Simulation summary

An O atom (bonded to 1 In and 3 Zn; 3.56 Å from the defect) (the lower in coupling of 2 such) at interstitial H (charge -1; as a hydroxyl; nearest metals Zn at 2.3 Å, Zn at 2.6 Å, In at 2.7 Å, In at 2.9 Å and In at 2.9 Å) in a-InGaZnO (In:Ga:Zn = 5:1:6) was studied in HSE06 on r²SCAN geometries (remark: such values missed their lab check; a learned potential made the glass; it may ionize in a larger cell; metals trap two of the electrons, and in HSE06 such forms are almost never as stable as charge +1; includes a lasting rearrangement of the glass), where its quadrupole coupling C_Q of ¹⁷O equals -2.03 MHz. Within r²SCAN, the 12 O atoms (those within 4 Å of the defect) at interstitial H (charge -1; as H on metal; nearest metals Zn at 1.7 Å, In at 1.8 Å, In at 2.8 Å, In at 2.8 Å and Ga at 3.4 Å) in a-InGaZnO (In:Ga:Zn = 3:1:2) (remark: not checked against measurements; a learned potential made the glass; usually not the lowest form at this charge; without the cell's charged background, about 0.2 eV higher per unit of positive charge) is found to have a mean initial-state O 1s binding-energy shift (relative to the same atoms without the defect) of -0.09 eV. Within DD-r²SCAN, a Sr atom occupying a Zr lattice site (Sr_Zr) in monoclinic zirconia (net spin 0 μB at charge 0 and 1 μB at charge -1, in a metastable form at charge -1) (remark: one charge is never the lowest (negative U); the carrier changes its orbital on the way; one vibration describes it poorly; from an extrapolated curve; such barriers missed their lab check, and real ones can be far lower) is found to have a classical capture barrier from the configuration-coordinate curves (electron capture at charge 0) of 0.02 eV and a Marcus capture barrier (electron capture at charge 0) of 0.03 eV. Within r²SCAN, an O atom (bonded to 2 In and 1 Zn; to 2 In, 1 Ga and 1 Zn without the defect; 3.11 Å from the defect) at interstitial H (charge -1; as H on metal; nearest metals Ga at 1.6 Å, Ga at 1.9 Å, Zn at 3.1 Å, In at 3.1 Å and Ga at 3.4 Å) in a-InGaZnO (In:Ga:Zn = 2:1:2) (remark: not checked against measurements; a learned potential made the glass; usually not the lowest form at this charge; includes a lasting rearrangement of the glass; without the cell's charged background, about 0.2 eV higher per unit of positive charge; with the core hole its sign may differ) is found to have an initial-state O 1s binding-energy shift (relative to its element's mean in the defect-free film) of -0.83 eV and an initial-state O 1s binding-energy shift (relative to the same atom without the defect) of -0.64 eV. A Zn atom (bonded to 4 O; 3.86 Å from the defect) at an O vacancy (charge +2; the missing O was bonded to 1 In and 3 Zn; nearest metals Zn at 1.9 Å, Zn at 2.3 Å, In at 2.3 Å, Zn at 2.6 Å and Zn at 2.9 Å) in indium zinc oxide (amorphous, 1 In per 2 Zn) was studied in r²SCAN (remark: such values missed their lab check; a learned potential made the glass), where its quadrupole coupling C_Q of ⁶⁷Zn equals 21.4 MHz and its field-gradient asymmetry η equals 0.30. scission of surface-bound Rh(CH2CHCH2)(CO)2 into surface-bound Rh(CO)2 and CH2CHCH2 on Rh(211) predosed with O to 7.5 atoms/nm² (1.07 nm² cell) was studied in optB88-vdW//rev-vdW-DF2 (remark: the same calculation in rev-vdW-DF2 missed its lab check on clean surfaces' barriers; the layer rearranges into a higher form than its reference, and a lower one may exist; it binds differently on the clean surface; the clean surface's value is doubtful), where its energy of the transition state less that on the clean surface, both relative to the gas equals 2.04 eV. Within r²SCAN, an O atom (bonded to 3 In; 3.69 Å from the defect) at an O vacancy with one H 2.1 Å away (charge -1; as H on metal; the missing O was bonded to 3 In; the metals nearest to the vacant site are In at 1.7 Å, In at 1.8 Å, In at 2.2 Å, In at 3.6 Å and In at 3.9 Å) in indium zinc oxide (amorphous, 5 In per 1 Zn) (remark: not checked against measurements; a learned potential made the glass; the structure isn't a minimum in HSE06; metals trap two of the electrons, and in HSE06 such forms are almost never as stable as charge +1; without the cell's charged background, about 0.2 eV higher per unit of positive charge; with the core hole its sign may differ) is found to have an initial-state O 1s binding-energy shift (relative to its element's mean in the defect-free film) of -0.74 eV and an initial-state O 1s binding-energy shift (relative to the same atom without the defect) of 0.05 eV. B on Ge's site next to S on Ge's site in diamond-cubic Ge (Fd-3m) (at the measured lattice, charge 0, spin 1/2, about Cs symmetry, nucleus: Ge with 4 Ge at 2.42 to 2.44 Å, 2.42 Å from the atom with the most spin) was studied in HSE06, where its net spin on the atom (in its Voronoi cell) equals 0.051 electrons, its net s spin on the atom (in its PAW sphere) equals 0.001 electrons, its net p spin on the atom (in its PAW sphere) equals 0.013 electrons and its net d spin on the atom (in its PAW sphere) equals 0.005 electrons. Within HSE06, the Y-Ge pair (Y_Al–Ge_Al) in alpha-alumina (charge 0, spin 1/2, about C3 symmetry, nucleus: Y with 6 O at 2.07 to 2.27 Å, part of the defect, 2.98 Å from the atom with the most spin) (remark: this charge is never the stable one; the isotropic part lacks core polarization) is found to have a principal ⁸⁹Y hyperfine value (smallest in size) of 1.67 MHz, a principal ⁸⁹Y hyperfine value (middle in size) of 1.98 MHz and a principal ⁸⁹Y hyperfine value (largest in size) of 1.98 MHz. A Ga atom (bonded to 4 O; 2.92 Å from the defect) at interstitial H (charge -1; as a hydroxyl; nearest metals Ga at 2.3 Å, Ga at 2.5 Å, In at 2.5 Å, Ga at 2.9 Å and In at 3.0 Å) in indium gallium oxide (amorphous, 1 In per 2 Ga) was studied in LAK on r²SCAN geometries (remark: such values missed their lab check; a learned potential made the glass; metals trap two of the electrons, and in HSE06 such forms are almost never as stable as charge +1; includes a lasting rearrangement of the glass), where its quadrupole coupling C_Q of ⁷¹Ga equals -13.8 MHz. Within PBE0-D3(BJ)/SMD//B3LYP-D4, the oxidation of GeH3-H at its Ge-H bond by NH3-containing aqueous H2O2 (3 further explicit waters, etchant at 1 mol/L, its parts already together, one-step oxidation) (remark: this method missed its lab check) is found to have a Gibbs energy of the reactant complex relative to the separated reactants (25 °C) of 22.4 kJ/mol, a Gibbs energy of the transition state relative to the separated reactants (Ge-O forms, H-O forms, Ge-H breaks, O-O breaks and H transfer, 25 °C) of 134.3 kJ/mol and a Gibbs energy of the product complex relative to the separated reactants (25 °C) of -332.8 kJ/mol. Within LAK with a full core hole on r²SCAN geometries, an O atom (of a hydroxyl; neighbours Ga at 1.96 Å (which has 5 O), Zn at 2.00 Å (4 O); H at 0.976 Å; 0.98 Å from the defect) at interstitial H (charge +1; as a hydroxyl; nearest metals Ga at 2.4 Å, Zn at 2.6 Å, Zn at 2.6 Å, Ga at 2.8 Å and Zn at 3.1 Å) in amorphous In-Ga-Zn oxide (In:Ga:Zn = 1:3:6) (1 eV broadening, energy scale calibrated to ZnO's measured peak) (remark: such values missed their lab check; a learned potential made the glass) is found to have an onset of the O K-edge absorption (where the cross-section reaches 0.25 Mb) of 533.60 eV, a centroid of the O K-edge absorption (over 528 to 548 eV) of 539.45 eV, a peak energy of the O K-edge absorption (1st of 3 peaks) of 535.8 eV, a peak energy of the O K-edge absorption (2nd of 3 peaks) of 538.7 eV and a peak energy of the O K-edge absorption (3rd of 3 peaks) of 542.2 eV.